Calculated properties

We ran DFT-PBEsol on randomly placed Al atoms on Si sites in NiSi2 [Fm-3m] (2.9 per 100 lattice sites, or 4% of the Si sites) and found that its minimum interatomic distance r_min for Al-Al pairs is 2.70 angstrom, its shortest Al–Ni distance is 2.38 angstrom, its shortest Al–Si distance is 2.65 angstrom, its minimum interatomic distance r_min for Ni-Ni pairs is 3.70 angstrom, its shortest Ni–Si distance is 2.29 angstrom and its minimum interatomic distance r_min for Si-Si pairs is 2.65 angstrom.